{"formula": "Si36O75H6 model of amorphous SiO2 with a 1:6 OH-to-Si ratio", "case": "reaction Si-OH + H2 → Si-H + H2O of one molecule with one Si-OH bond, at one 1.62 Å bond picked for a low transition state, with the attacked Si bonded to 4 O, and the leaving O to 1 H and 1 Si at an angle of 114° to the bond, with the molecule beside it, before it reacts", "xc": "r2SCAN+rVV10", "remark": "the glass is a bond-switching model", "distance from the attacked Si to the leaving O [Å]": 1.62, "distance from the attacked Si to the molecule's attacking H [Å]": 3.60, "distance from the molecule's attacking H to the transferred H [Å]": 0.75, "distance from the leaving O to the transferred H [Å]": 3.63}